With hybrid DFT (HSE06), we obtain for Y3Sc2SiTe5 [#12] (remark: doubtful: it includes the strain energy of another functional's geometry) a mixing energy relative to Sc5SiTe5 and Y5SiTe5 in the C2/m structure of 12.26 meV/atom.